Simulation summary

compound	space group	case	functional	remark	result
MoCoSi	Pnma	-	DFT (LDA)	doubtful: it includes the strain energy of another functional's geometry	ΔE_f -0.55 eV atom⁻¹
BaSbTe2F	P4/mmm	-	PET-MAD-S 1.6 (machine-learned potential)	-	second-order elastic constant C44 13.43 GPa; Hill-averaged Poisson ratio 0.286; polycrystalline longitudinal sound velocity 3.730 km s⁻¹; transverse sound velocity v_t of the polycrystalline aggregate 2.041 km s⁻¹; Debye characteristic temperature from elastic data 214.8 K
FeCoPd6	P4/mmm	-	EAM (force field)	without LO-TO splitting	maximum zone-center phonon frequency (no LO-TO splitting) 230 cm⁻¹
Ru4Al	I4/m	-	r2SCAN-L	-	computed electronic band gap 0.00 eV
Si3C4	C2/m	under +1.5% shear between [100] and [010]	DFT (LDA)	-	computed electronic band gap 0.63 eV
Mo12Al3Ir	Fm-3	at the lattice parameters of Mo12Co3Ir	DFT-r2SCAN	-	⟨d_NN⟩ 2.508 angstrom; average of the 12 shortest interatomic distances from the Al site 2.739 angstrom
LaCe2Sn3Bi6	C2/m	+2% uniaxial deformation along [010]	DFT-r2SCAN	-	lattice parameter a 11.63 angstrom; b-axis length 7.237 angstrom; c 8.407 angstrom; ρ 9.548 g/cm3; ⟨d_NN⟩ 3.365 angstrom; shortest La nearest-neighbour distance 3.425 angstrom
Nb5MoCu4	P4/mmm	-	SevenNet-l3i5 (machine-learned potential)	-	ΔE_f 0.13 eV atom⁻¹